Computed values

| Crystal | Symmetry | System | Functional | Remark | Result |
|---|---|---|---|---|---|
| InGaSb2 | P3m1 | -3% uniaxial strain along [11-20] | DFT (PBEsol) | - | mean atomic volume 31 Å³ per atom |
| tetragonal Cu1 Mn1 Sb1 | I4̄m2 | under uniaxial strain of -3% in the [100] direction | PET-OMat-S (machine-learned potential) | - | total energy per atom referenced to zero strain 3.965 meV atom⁻¹; uniaxial stress (tension positive) -2.195 GPa |
| cubic perovskite lanthanum aluminate | - | under uniaxial strain of -2% in the [110] direction | DFT (PBE) | - | electron effective mass 0.56 m₀ |
| cubic As1 Cs2 I6 K1 | Fm3̄m | - | GLLB-SC | - | calculated smallest direct gap 3.827 eV |
| monoclinic Co1 Ni2 Ru1 | Cc | under uniaxial strain of +2.4% in the [100] direction | DFT (r2SCAN) | - | net spin moment 1.0 μ_B/atom |
| CrMoN2 | Pmm2 | -0.5% biaxial strain in the (001) plane | DFT (PBEsol) | - | density of states N(E) averaged over approximately EF ± 0.2 eV 0.601 states/eV per atom; mean magnitude of the group velocity on the Fermi surface 3.635 10⁵ m/s; total energy per atom referenced to zero strain 1.297 meV atom⁻¹; mean in-plane normal stress in the tension-positive convention -4.255 GPa |
| PbCl₂ (lead chloride) | - | ultrathin sheet | SCAN | - | electron affinity (EA) 4.2 eV |
| monoclinic In1 O3 Sc1 | C2/m | - | DFT (PBE) | doubtful: it includes the strain energy of another functional's geometry | formation energy -2.5 eV per atom |